DFT results

triclinic C28H36N2 (P-1)
functional: r2SCAN+rVV10
electron mass (at 11° from the normal to the ab plane): 3.1 m_e
electron mass (at 22° from a): 12 m_e
electron mass (at 10° from [1−10]): 22 m_e